Crystal  Space group  Case  Method  Remark  Quadrupole coupling eQVzz/h of ¹⁷O [MHz]  Net spin on the atom (in its Voronoi cell) [electrons]
α-Al2O3  -  F atom occupying an O lattice site neighboring a F atom occupying an O lattice site, charge +1, spin 1/2, about C2 symmetry, nucleus: O with 4 Al at 1.86 to 2.03 Å, 1.86 Å from the atom with the most spin, mean of 2 alike  r2SCAN on HSE06 geometries  this charge is never the stable one  2.62  0.036
monoclinic HfO2  -  W atom occupying a Hf lattice site neighboring a Sc atom occupying a Hf lattice site, charge -1, spin 1, about C1 symmetry, nucleus: O with 3 Hf at 2.13 to 2.26 Å and 1 W at 2.16 Å, 2.16 Å from the atom with the most spin  r2SCAN on HSE06 geometries  -  -1.84  0.056
monoclinic ZrO2  P21/c, #14  vanadium atom occupying a Zr lattice site, charge -1, spin 1, about C1 symmetry, nucleus: O with 1 V at 2.13 Å and 3 Zr at 2.13 to 2.24 Å, 2.13 Å from the atom with the most spin  r2SCAN on HSE06 geometries  -  -1.16  0.012